Simulation summary

r2SCAN gives SrMg2F6 (space group P-31m) a CBM effective mass of 0.54 m_e.
r2SCAN predicts that ordered Mo₀.₅W₀.₅Se₃ (space group No. 85) has a CBM effective mass of 0.92 m_e.
r2SCAN predicts that RuLaRa₂O₆ (space group No. 225) (remark: not the ground state) has a CBM effective mass of 0.76 m_e.
SOGGA11 gives Ga₂Sc₂YN₅ (space group No. 139) a CBM effective mass of 0.31 m_e.
r2SCAN predicts that AlGa₂B₂N₅ (space group No. 8) has a CBM effective mass of 0.40 m_e.
WC gives CdBa₂F₆ (space group No. 164) a CBM effective mass of 0.52 m_e.
r2SCAN+D3(BJ) gives Hf₂Mg₂SrO₇ (space group No. 139) a CBM effective mass of 0.53 m_e.
TASK gives LaCsTe₂ (space group No. 160) a CBM effective mass of 0.85 m_e.
PBEsol predicts that NbInMg₄O₈ (space group No. 216) has a CBM effective mass of 0.35 m_e.
MVS gives In₂BN₂P (space group No. 44) a CBM effective mass of 0.15 m_e.
rev-vdW-DF2 gives TlPbFCl2 (space group P21/m) a CBM effective mass of 0.58 m_e.
PBEsol predicts that Li2SiS3 (space group Cc) has a CBM effective mass of 0.48 m_e.
PBEsol predicts that In₃TlH₄Se₄ (space group No. 1) has a CBM effective mass of 0.22 m_e.
TASK gives SnCr₂NiO₆ (space group No. 146) a CBM effective mass of 1.64 m_e.
SCAN+rVV10 predicts that Al₄PAs₂Sb (space group No. 111) has a CBM effective mass of 0.22 m_e.
LDA gives AuAgY₂Ca₂Te₆ (space group No. 38) a CBM effective mass of 0.49 m_e.
LDA predicts that Rb₄OCl₂ (space group No. 139) (remark: doubtful: the gap is so narrow that the bands may be inverted) has a CBM effective mass of 0.36 m_e.
AK13 gives CaSn3O4 (space group P-62c) a CBM effective mass of 0.68 m_e.
r2SCAN+D3(BJ) gives MgAgI3 (space group R-3) a CBM effective mass of 0.28 m_e.
PBEsol+U predicts that CuCsTe (space group No. 194) has a CBM effective mass of 0.13 m_e.
PBEsol gives Cd4Zn2Se3STe2 (space group C2) a CBM effective mass of 0.06 m_e.
r2SCAN gives Al₅In₂Sb₇ (space group No. 160) a CBM effective mass of 0.19 m_e.
PBEsol gives CuRbS (space group No. 63) a CBM effective mass of 0.47 m_e.
vdW-DF gives ZnSrO₂ (space group No. 166) a CBM effective mass of 0.51 m_e.